Simulation summary

perovskite Mn₂CrSbO₆, (001)-oriented surface, terminated by Mn₂O₂ over 2 O, from the bulk band edges
functional: r2SCAN+U
E_vac − E_CBM: 2.73 eV

Ag₂In₂Te₃S (space group C2, monoclinic), (001)-oriented surface, terminated by Te over In, from the bulk band edges
functional: HSE06 hybrid DFT
E_vac − E_CBM: 4.60 eV